{"formula": "In diffusion in bulk hcp Ru", "xc": "RPBE", "remark": "the same calculation in r2SCAN missed its lab check", "energy difference between substitutional In and the most stable state of In there [eV]": 0.00, "energy of substitutional In paired with an Ru-site vacancy, relative to the lowest-energy In state there [eV]": 2.14}